{"formula": "gas-phase reaction Ir(acac)(cod) + H2 → IrH(cod) + Hacac", "case": "acac: acetylacetonato, cod: 1,5-cyclooctadiene", "xc": "transition-state theory on ωB97M-V", "remark": "not checked against measurements; the saddle lies below the separated products; oxidative addition wasn't searched", "common logarithm of the pseudo-unimolecular rate constant in s⁻¹ at 200 °C with the co-reactant at 100 Pa": -9.6, "common logarithm of the pseudo-unimolecular rate constant in s⁻¹ at 300 °C with the co-reactant at 100 Pa": -5.9, "common logarithm of the pseudo-unimolecular rate constant in s⁻¹ at 400 °C with the co-reactant at 100 Pa": -4.3}